Simulation summary

In vacancy with 3 added H atoms near the amorphous HfO2/amorphous In2O3 interface, a-In2O3 side of interface 1, d = 3.0 Å / DFT-HSE06 (remark: one site in one model; the glass itself may hold the carrier; includes a wider rearrangement of the stack; an unsure charge correction; this method missed its lab check) / thermodynamic transition level ε(+6/+2) relative to the valence band maximum of amorphous In2O3: 1.32 eV